Neutral antisite Y on the Al sublattice (Y_Al) (12-fold site) in tetragonal YMn₄Al₈ (I4/mmm) (26-atom cell) was studied in DFT-r2SCAN, where its average outward breathing displacement of the defect's nearest neighbours equals 0.101 Å and its maximum change in position of a host atom equals 0.194 Å. A neutral O vacancy (next to 1 Ni) in Ba2NiO4 (I4/mmm) (35-atom cell) was studied in DFT-r2SCAN, where its average outward breathing displacement of the defect's nearest neighbours equals 0.250 Å and its maximum change in position of a host atom equals 0.250 Å. Within DFT-r2SCAN, a neutral Mo-site vacancy (V_Mo) (site 2 of 2) in tetragonal W₃Mo₄ (I4/mmm) (35-atom cell) is found to have an average outward breathing displacement of the defect's nearest neighbours of -0.018 Å and a maximum change in position of a host atom of 0.028 Å. Within DFT-r2SCAN, a neutral Zn-site vacancy (V_Zn) (site 2 of 3) in tetragonal Y₂AgZn₄Al₃ (P4̄m2) (30-atom cell) is found to have an average outward breathing displacement of the defect's nearest neighbours of -0.560 Å and a maximum change in position of a host atom of 0.562 Å. A neutral In-site vacancy (V_In) (site 1 of 2) in tetragonal ZrIn₃ (I4/mmm) (36-atom cell) was studied in DFT-r2SCAN, where its average outward breathing displacement of the defect's nearest neighbours equals -0.053 Å and its maximum change in position of a host atom equals 0.112 Å. Within DFT-PBEsol, neutral antisite Ti on the Pd sublattice (Ti_Pd) (next to 4 Pd and 8 Ti) in tetragonal Ti₂Pd₃Ag (P4/mmm) (24-atom cell) is found to have an average outward breathing displacement of the defect's nearest neighbours of 0.017 Å and a maximum change in position of a host atom of 0.027 Å. A neutral B-site vacancy (V_B) in hexagonal ScRh₃B₂ (P6/mmm) (36-atom cell) was studied in DFT-r2SCAN, where its average outward breathing displacement of the defect's nearest neighbours equals 0.071 Å and its maximum change in position of a host atom equals 0.201 Å. Neutral antisite Ga on the La sublattice (Ga_La) in tetragonal La₂GaSb₄ (P4̄m2) (28-atom cell) was studied in DFT-r2SCAN, where its average outward breathing displacement of the defect's nearest neighbours equals -0.024 Å and its maximum change in position of a host atom equals 0.127 Å. Within DFT-r2SCAN, a neutral Hf-site vacancy (V_Hf) in tetragonal HfPt₆Ga (P4/mmm) (32-atom cell) is found to have an average outward breathing displacement of the defect's nearest neighbours of -0.022 Å and a maximum change in position of a host atom of 0.061 Å. A neutral Pt-site vacancy (V_Pt) (next to 4 Ag and 8 Pt) in tetragonal Pt₆AgSn (P4/mmm) (32-atom cell) was studied in DFT-r2SCAN, where its average outward breathing displacement of the defect's nearest neighbours equals -0.040 Å and its maximum change in position of a host atom equals 0.156 Å. Within DFT-r2SCAN, a neutral Pt-site vacancy (V_Pt) (next to 3 Pt) in orthorhombic Ba₂Pt₃Ga (Pmm2) (24-atom cell) is found to have an average outward breathing displacement of the defect's nearest neighbours of 0.199 Å and a maximum change in position of a host atom of 0.306 Å. A neutral Zr-on-Ru antisite in Zr2RuGe2 (P4/mbm) (30-atom cell) was studied in DFT-r2SCAN, where its average outward breathing displacement of the defect's nearest neighbours equals 0.091 Å and its maximum change in position of a host atom equals 0.228 Å.